Computed values

When Rb$_{3}$OF [C2/c, No. 15] is calculated with r²SCAN+rVV10, the average volume of rubidium atoms by Bader partitioning is 29.5 Å3, the average volume of oxygen atoms by Bader partitioning is 22.5 Å3 and the average volume of fluorine atoms by Bader partitioning is 18.8 Å3.
We ran DFT-r2SCAN on RuNb$_{8}$ [I4/mmm, No. 139] and found that its average volume of niobium atoms by Bader partitioning is 17.1 Å3 and its average volume of ruthenium atoms by Bader partitioning is 20.1 Å3.
When Lu2Si2O7 [P43212] is calculated with DFT-r2SCAN, the average volume of lutetium atoms by Bader partitioning is 11.6 Å3, the average volume of silicon atoms by Bader partitioning is 2.8 Å3 and the average volume of oxygen atoms by Bader partitioning is 14.2 Å3.
We ran r²SCAN+rVV10 on CeSbOS$_{2}$ [P2$_{1}$/m, No. 11] and found that its average volume of cerium atoms by Bader partitioning is 17.7 Å3, its average volume of antimony atoms by Bader partitioning is 22.0 Å3, its average volume of oxygen atoms by Bader partitioning is 11.9 Å3 and its average volume of sulfur atoms by Bader partitioning is 25.5 Å3.
When Zn$_{2}$TlCsCl$_{8}$ [R$\bar{3}$, No. 148] is calculated with r²SCAN+rVV10, the average volume of cesium atoms by Bader partitioning is 36.8 Å3, the average volume of thallium atoms by Bader partitioning is 17.7 Å3, the average volume of zinc atoms by Bader partitioning is 12.6 Å3 and the average volume of chlorine atoms by Bader partitioning is 29.9 Å3.
When InPt$_{4}$Pr [F$\bar{4}$3m, No. 216] is calculated with DFT-r2SCAN, the average volume of praseodymium atoms by Bader partitioning is 17.9 Å3, the average volume of platinum atoms by Bader partitioning is 19.2 Å3 and the average volume of indium atoms by Bader partitioning is 18.2 Å3.
When Al$_{2}$GaCa$_{5}$ [I4/mcm, No. 140] is calculated with DFT-r2SCAN, the average volume of calcium atoms by Bader partitioning is 18.0 Å3, the average volume of gallium atoms by Bader partitioning is 63.3 Å3 and the average volume of aluminum atoms by Bader partitioning is 45.3 Å3.
When Pb$_{3}$Te$_{2}$At$_{2}$ [C2/m, No. 12] is calculated with r²SCAN+rVV10, the average volume of lead atoms by Bader partitioning is 28.2 Å3, the average volume of tellurium atoms by Bader partitioning is 43.8 Å3 and the average volume of astatine atoms by Bader partitioning is 51.7 Å3.
We ran DFT-r2SCAN on Y7C2Sb3 [Cmmm] and found that its average volume of yttrium atoms by Bader partitioning is 17.4 Å3, its average volume of carbon atoms by Bader partitioning is 18.5 Å3 and its average volume of antimony atoms by Bader partitioning is 43.6 Å3.
We ran DFT-r2SCAN on Pt3Al [I4/mcm] and found that its average volume of platinum atoms by Bader partitioning is 18.1 Å3 and its average volume of aluminum atoms by Bader partitioning is 4.8 Å3.
When Fe$_{2}$HgRbI$_{8}$ [P1, No. 1] is calculated with r²SCAN+U+rVV10, the average volume of rubidium atoms by Bader partitioning is 29.0 Å3, the average volume of mercury atoms by Bader partitioning is 26.2 Å3, the average volume of iron atoms by Bader partitioning is 15.1 Å3 and the average volume of iodine atoms by Bader partitioning is 50.4 Å3.
When MnNaCs$_{2}$F$_{6}$ [I4/mmm, No. 139] is calculated with r²SCAN+U, the average volume of cesium atoms by Bader partitioning is 30.7 Å3, the average volume of sodium atoms by Bader partitioning is 8.8 Å3, the average volume of manganese atoms by Bader partitioning is 7.6 Å3 and the average volume of fluorine atoms by Bader partitioning is 14.7 Å3.